Computed values

| crystal | case | method | shortest adsorbate–surface C–Ru distance (C of the adsorbate, Ru of the surface) [angstrom] | Ru height of the precursor above the pristine layer's top heavy atom [angstrom] | adsorbate net charge from Bader analysis [e] |
|---|---|---|---|---|---|
| bare ruthenium(0001) | bis(acetylacetonato)dicarbonylruthenium adsorbed on a full inhibitor layer of aniline (bound by aniline → C6H6N* + ½ H2; 1.9 per nm²), 1.57 nm² cell | r2SCAN+rVV10 | 1.92 | 0.4 | -1.40 |